DFT results

dissociative attachment (e + CdH → Cd + H⁻, gas phase) by CCSD(T)//ωB97X-D3(BJ) (remark: not checked against measurements) → minimum energy thermochemically required for the reaction at 0 K -0.06 eV
the gas-phase ion-pair formation e⁻ + SiCl(NH3) → Si(NH3)⁺ + Cl⁻ + e⁻ by B2GP-PLYP-D3(BJ)//ωB97X-D3(BJ) (remark: not checked against measurements) → minimum energy thermochemically required for the reaction at 0 K 7.10 eV